We ran HSE on Lu2Ti2O7 in No. 12 and found that its shortest bond length from Lu to its first coordination sphere is 2.171 Å and its longest Lu bond length in the first coordination shell is 2.257 Å.